amorphous InGaZnO4, Zn atom (bonded to 3 O at 1.90 to 1.92 Å), defect-free, quenched sample 8
functional: HSE06 on r2SCAN geometries
remark: such values missed their lab check; a learned potential made the glass
⁶⁷Zn NMR quadrupolar coupling parameter C_Q: 55.0 MHz